{"formula": "Cs2AlPu3O12 (cesium aluminum plutonium oxide)", "sg": "#12", "xc": "r²SCAN+U", "average atomic basin volume of cesium from Bader analysis [Å^3]": 37.5, "average atomic basin volume of aluminum from Bader analysis [Å^3]": 3.2, "average atomic basin volume of plutonium from Bader analysis [Å^3]": 13.6, "average atomic basin volume of oxygen from Bader analysis [Å^3]": 15.1}
{"formula": "Zr2TiInO (zirconium titanium indium oxide)", "sg": "#123", "xc": "r2SCAN", "abs(CQ) for Ti [MHz]": 24.8, "highest pure quadrupole resonance frequency of titanium [MHz]": 5.31, "electric field gradient Vzz at In [×10²¹ V/m²]": -3.14, "In-site field-gradient asymmetry parameter": 0.00, "abs(CQ) for In [MHz]": 58.6, "highest pure quadrupole resonance frequency of indium [MHz]": 9.76}